Calculations on amorphous SiSrOxNy (Si:Sr = 91:9, O:N = 40:60) with r²SCAN+rVV10 (remark: a learned potential made the glass; this method failed its lab check; its conductivities tend to be low) yield a Allen-Feldman thermal conductivity (100 K) of 0.395 W/(m K), a Allen-Feldman thermal conductivity (150 K) of 0.620 W/(m K), a Allen-Feldman thermal conductivity (200 K) of 0.794 W/(m K), a Allen-Feldman thermal conductivity (250 K) of 0.924 W/(m K), a Allen-Feldman thermal conductivity (400 K) of 1.16 W/(m K) and a Allen-Feldman thermal conductivity (500 K) of 1.24 W/(m K).